First-principles data

- Ag$_{3}$Fe$_{3}$O$_{4}$ (R-3m), using the Ag$_{3}$Au$_{3}$O$_{4}$ cell parameters: PBEsol (remark: without LO-TO splitting) highest zone-center phonon frequency 541 cm⁻¹
- CGaHf$_{2}$ (R-3m): HISS (remark: without LO-TO splitting) highest zone-center phonon frequency 621 cm⁻¹
- Cd4Se3Te (R-3m): PBEsol (remark: without LO-TO splitting) highest zone-center phonon frequency 158 cm⁻¹
- Ti2TaNbCu8 (C2/m): PET-OMAD-S (machine-learned potential) (remark: without LO-TO splitting) highest zone-center phonon frequency 304 cm⁻¹
- In3GaP3As (Pm), -0.75% biaxial strain in the (001) plane: PET-OMAD-S+D3(BJ) (machine-learned potential) (remark: without LO-TO splitting) highest zone-center phonon frequency 359 cm⁻¹
- Cu$_{2}$HfZr$_{3}$ (P4mm), using the HfZr$_{3}$Au$_{2}$ cell parameters: PBEsol (remark: without LO-TO splitting) highest zone-center phonon frequency 179 cm⁻¹
- Cu$_{2}$LaNi (R3m): HSEsol (remark: without LO-TO splitting) highest zone-center phonon frequency 238 cm⁻¹
- Hf$_{4}$PdPt (P4/mmm), -2.4% strain applied along the [001] axis: r2SCAN (remark: without LO-TO splitting) highest zone-center phonon frequency 181 cm⁻¹
- NbRuIrCo (Pmmm): HSEsol (remark: without LO-TO splitting) highest zone-center phonon frequency 234 cm⁻¹
- rock-salt HfC (Fm-3m), +3% biaxial strain in the (111) plane, other dimensions held: PET-OMAD-S (machine-learned potential) (remark: without LO-TO splitting) highest zone-center phonon frequency 358 cm⁻¹
- AlMoNbTi (P4mm), +1.8% [001]/[110] shear strain: HSE06 (remark: without LO-TO splitting) highest zone-center phonon frequency 320 cm⁻¹
- orthorhombic tungsten monoboride, uniaxially strained by +2.4% along [010], zero transverse strain: PET-OMat-S (machine-learned potential) (remark: without LO-TO splitting) highest zone-center phonon frequency 617 cm⁻¹
- Cs$_{2}$GeHgSe$_{4}$ (I-4): LDA (remark: without LO-TO splitting) highest zone-center phonon frequency 265 cm⁻¹
- AlGaInSb$_{3}$ (C222$_{1}$): PBEsol (remark: without LO-TO splitting) highest zone-center phonon frequency 313 cm⁻¹
- 15R-SiC (R3m), -0.8% uniaxial strain along [11-20]: PBEsol (remark: without LO-TO splitting) highest zone-center phonon frequency 927 cm⁻¹ [measured: unstrained SiC (15R, R3m): highest zone-centre phonon 965 cm⁻¹ (Raman)]
- TiSiO4 (F-43m): SevenNet-l3i5 (machine-learned potential) (remark: without LO-TO splitting) highest zone-center phonon frequency 1031 cm⁻¹